Crystal  Case  Functional  Remark  Cl 2p3/2 BE (vs. E_vac of the adsorbate-free surface, one-point calibration to experiment) [eV]
TMS-functionalized α-cristobalite SiO2(101) with 2.4 O-TMS and 2.4 OH per nm²  Cl atom (bonded to B; one of 3 alike) of intact adsorbed BCl3, adsorbed at an areal density of 0.61/nm²  HSE06 ΔSCF on r2SCAN+rVV10 geometries  its lab check passed, but had no case like this; one of several forms of this termination; at best metastable, as a reacted form is lower  204.27
β-Si3N4(0001) with 6.0 NH2 and 6.0 NH per nm²  Cl atom (bonded to Ge; Cl-Ge 2.19 Å; one of 2 alike) of intact adsorbed GeCl4, coverage 0.67 per nm²  r2SCAN ΔSCF on r2SCAN+rVV10 geometries  its lab check passed, but had no case like this; a bond of the surface opens  202.57